DFT results

Cd15RhO8Te8 in C2 was studied in HSE06, where its theoretical E$_g$ equals 0.28 eV. Within HSE06, Ag2CuPS4 in I-4 is found to have a theoretical E$_g$ of 2.34 eV. BaO$_3$Sn$_2$ in C2/c, No. 15 was studied in HSE06, where its theoretical E$_g$ equals 1.73 eV. Within r2SCAN, I$_7$W$_3$ in P2$_1$/c, No. 14 is found to have a theoretical E$_g$ of 2.02 eV. cubic perovskite KNbO$_3$ was studied in r2SCANh, where its theoretical E$_g$ equals 2.72 eV. Zr2Cr4Si5 in Ibam was studied in r2SCAN, where its theoretical E$_g$ equals 0.00 eV. BLiMgN$_2$ in I-4m2, No. 119 was studied in r2SCAN, where its theoretical E$_g$ equals 2.98 eV. Within PBEsol, Hf$_3$N$_2$Si in P6$_3$/mmc, No. 194 is found to have a theoretical E$_g$ of 0.00 eV. Mg2TeO5 in C2/c was studied in HSE06, where its theoretical E$_g$ equals 4.40 eV. Within r2SCAN+rVV10, Cd$_{11}$MgSe$_{16}$Zn$_4$ in I-42m, No. 121 is found to have a theoretical E$_g$ of 1.29 eV. AgLa$_3$N in Cmcm, No. 63 was studied in r2SCAN, where its theoretical E$_g$ equals 0.00 eV. O$_7$Ta$_2$Zn$_2$ in C2/m, No. 12 was studied in r2SCANh, where its theoretical E$_g$ equals 4.88 eV. CaGeMnO$_4$ in Pnma, No. 62 was studied in HSE06, where its theoretical E$_g$ equals 3.46 eV. As$_{23}$Ir$_8$Mn in Pm, No. 6 was studied in HSE06, where its theoretical E$_g$ equals 0.21 eV. tetragonal zircon BiO$_4$V was studied in HSE06 with spin-orbit coupling, where its theoretical E$_g$ equals 3.47 eV. La4Au2O in Cmce was studied in r2SCAN, where its theoretical E$_g$ equals 0.00 eV.